First-principles data

We ran r2SCAN+D4 on SbBr2F (Ama2) and found that its net spin moment is 0.00 μ_B/atom.

When Tl2CdGeSe4 (I-42m, #121) is calculated with DFT-r2SCAN, the net spin moment is 0.00 μ_B/atom.

We ran r2SCAN+rVV10 on CsBiHg2Br6 (Pc, #7) and found that its net spin moment is 0.00 μ_B/atom.

We ran DFT-r2SCAN on Ca6NiZnSn (Immm, #71) and found that its E_form is -0.29 eV/atom.